OH-covered β-Ga2O3(010) (terminal hydroxyl density 5.8 nm⁻², bridging hydroxyl density 5.8 nm⁻²), surface Ga atom (bonded to 4 O, and to O of the adsorbate; 1.9 Å below the adsorbate-free surface's top heavy atom) beside the adsorbed product of the step OH* + MeSO3H → O3SMe* + H2O, adsorption density 0.73 nm⁻² | r2SCAN on r2SCAN+rVV10 geometries (remark: the product may have lower forms) | ground-state QTAIM charge of Ga: 1.99 e | Bader charge of Ga with the core hole (hole charge included): 2.39 e